Calculated properties

GGA-PBEsol run on LaYNi2Ge4 (space group Amm2, No. 38) (remark: without LO-TO splitting) finished: highest phonon wavenumber at q = 0 (without LO–TO splitting) = 296 cm^-1
GGA-PBEsol run on CuAl2AsSe2 (space group I-4m2, No. 119) (remark: without LO-TO splitting) finished: highest phonon wavenumber at q = 0 (without LO–TO splitting) = 396 cm^-1
GGA-PBEsol run on Hf2PtGe2 (space group C2/m, No. 12) (remark: without LO-TO splitting) finished: highest phonon wavenumber at q = 0 (without LO–TO splitting) = 263 cm^-1
GGA-PBEsol run on Fe2PdNi2 (space group P4/mbm) (remark: without LO-TO splitting) finished: highest phonon wavenumber at q = 0 (without LO–TO splitting) = 356 cm^-1
PET-MAD-S 1.6 (machine-learned potential) run on MgSc2Sn2 (space group P4/mbm, No. 127) (remark: without LO-TO splitting) finished: highest phonon wavenumber at q = 0 (without LO–TO splitting) = 266 cm^-1
GGA-PBEsol run on Sc4BBi2 (space group I4/mmm) (remark: without LO-TO splitting) finished: highest phonon wavenumber at q = 0 (without LO–TO splitting) = 570 cm^-1
GGA-PBEsol run on ordered InAs0.2Sb0.8 (space group Imm2, No. 44) (remark: without LO-TO splitting) finished: highest phonon wavenumber at q = 0 (without LO–TO splitting) = 205 cm^-1
GGA-PBEsol run on Y2ZrZn3 (space group P-3m1) (remark: without LO-TO splitting) finished: highest phonon wavenumber at q = 0 (without LO–TO splitting) = 183 cm^-1
PET-OMAD-S (machine-learned potential) run on Ta3VW4 (space group P4/mmm, No. 123) (remark: without LO-TO splitting) finished: highest phonon wavenumber at q = 0 (without LO–TO splitting) = 288 cm^-1
GGA-PBEsol run on Na4TlI5 (space group Immm) (remark: without LO-TO splitting) finished: highest phonon wavenumber at q = 0 (without LO–TO splitting) = 156 cm^-1
PET-OMat-S (machine-learned potential) run on FeIn2Se4 (space group I-42m, No. 121) (remark: without LO-TO splitting) finished: highest phonon wavenumber at q = 0 (without LO–TO splitting) = 233 cm^-1
GGA-PBEsol run on W2Ga2Al7 (space group C2/m, No. 12) (remark: without LO-TO splitting) finished: highest phonon wavenumber at q = 0 (without LO–TO splitting) = 384 cm^-1
EAM (force field) run on Pt4Cu5Al (space group P-1) (remark: without LO-TO splitting) finished: highest phonon wavenumber at q = 0 (without LO–TO splitting) = 311 cm^-1
GGA-PBEsol run on Ba2Pd6AlSb (space group R-3m, No. 166) (remark: without LO-TO splitting) finished: highest phonon wavenumber at q = 0 (without LO–TO splitting) = 407 cm^-1
PET-OMat-S+D3(BJ) (machine-learned potential) run on Bi2Sb4S3Te6 (space group Cm, No. 8) (remark: without LO-TO splitting) finished: highest phonon wavenumber at q = 0 (without LO–TO splitting) = 226 cm^-1
EAM (force field) run on Fe5Pt4Ni (space group Pmmm, No. 47) (remark: without LO-TO splitting) finished: highest phonon wavenumber at q = 0 (without LO–TO splitting) = 258 cm^-1